Computed values

Within hybrid DFT (HSE06), neutral interstitial hydrogen (H<sub>i</sub>) in Sn<sub>2</sub>Ge<sub>5</sub>C [Pm, no. 6] (relative to the pure elements, supercell of 32 atoms) (remark: doubtful: it includes the strain energy of another functional's geometry) is found to have a formation energy of -0.22 eV.
Within DFT (PBEsol), a neutral vacant nitrogen site (Va<sub>N</sub>) (site 4 of 6) in TiNb<sub>2</sub>V<sub>3</sub>N<sub>6</sub> [P1, no. 1] (relative to the pure elements, supercell of 36 atoms) is found to have a formation energy of 1.87 eV.
Within hybrid DFT (HSE06), neutral antisite gallium on the zinc sublattice (Ga<sub>Zn</sub>) (next to 4 Mg and 8 Pd) in MgPd<sub>4</sub>Zn<sub>2</sub>Ga [P4/mmm, no. 123] (relative to the pure elements, supercell of 32 atoms) (remark: doubtful: it includes the strain energy of another functional's geometry) is found to have a formation energy of -0.10 eV.
A neutral Ga vacancy in Co2GaGe [Fm-3m] (32-atom cell, from the pure elements) was studied in DFT-LDA (remark: doubtful), where its formation energy equals 0.76 eV.
Neutral interstitial boron (B<sub>i</sub>) in CaRh<sub>6</sub>Ge<sub>3</sub>Sb [P-6m2, no. 187] (relative to the pure elements, supercell of 33 atoms) was studied in PET-OMat-S (machine-learned potential), where its formation energy equals 1.07 eV.
Within DFT (r2SCAN), neutral interstitial lithium (Li<sub>i</sub>) in Ca<sub>4</sub>Ti<sub>4</sub>O<sub>11</sub> [Pm, no. 6] (relative to the pure elements, supercell of 38 atoms) (remark: doubtful: it includes the strain energy of another functional's geometry) is found to have a formation energy of 1.07 eV.
Within DFT (PBEsol), the neutral phosphorus self-interstitial (P<sub>i</sub>) in HfZr<sub>3</sub>P<sub>4</sub> [P3m1, no. 156] (relative to the pure elements, supercell of 32 atoms) is found to have a formation energy of 2.69 eV.
Within rVV10, a neutral Ta vacancy (next to 4 Mo and 4 Ta) in Ta3Mo5 [R3m] (32-atom cell, Ta-rich) (remark: doubtful: it includes the strain energy of another functional's geometry) is found to have a formation energy of 2.98 eV.